Computed values

According to RPBE//rev-vdW-DF2, SiHCl$_{3}$(ads) → SiCl$_{3}$(ads) + H(ads) on Si-terminated CoSi$_{2}$(111), PF$_{3}$-precovered at 1.8 nm⁻² (cell cross-section 1.12 nm^2) (remark: DFT didn't follow the whole path; the reactant is unbound in this method, so this means little) has an activation barrier from the adsorbed reactant of 0.82 eV.